Computed values

crystal & symmetry & system & functional & strain energy [meV atom⁻¹] & mean biaxial stress (tension positive) [GPa] \\
\hline
tetragonal Pu$_3$Al & No. 99 & +3.6% biaxial strain in the (001) plane & PET-OMat-S (machine-learned potential) & 12.67 & 2.473 \\